DFT results

Stillinger-Weber (force field) run on rhombohedral Hg₅SeTe₄ (R3m) finished: C44 = 13.56 GPa, ν (Hill average) = 0.346, isotropic aggregate V_P = 2.806 km/s, S-wave velocity of the polycrystalline material = 1.361 km/s, θ_D^el = 142.6 K
PET-OMat-S (machine-learned potential) run on Sr2Ir3Cu (R-3m) finished: C44 = 44.48 GPa, ν (Hill average) = 0.304, isotropic aggregate V_P = 4.010 km/s, S-wave velocity of the polycrystalline material = 2.129 km/s, θ_D^el = 265.0 K